* ZrAuZn3 (P21/m): r²SCAN ε$_{1}$ at 633 nm -1.9, absorptive part ε$_{2}$ of the complex permittivity for 633 nm light 17
* thulium tungsten carbide (TmWC$_{2}$) (Pnma): r²SCAN ε$_{1}$ at 633 nm 6.9, absorptive part ε$_{2}$ of the complex permittivity for 633 nm light 19
* LaCuGa$_{4}$ intermetallic (Cmcm): r²SCAN ε$_{1}$ at 633 nm -13, absorptive part ε$_{2}$ of the complex permittivity for 633 nm light 26
* La6Pt5Au (C2/m): r²SCAN ε$_{1}$ at 633 nm -23, absorptive part ε$_{2}$ of the complex permittivity for 633 nm light 20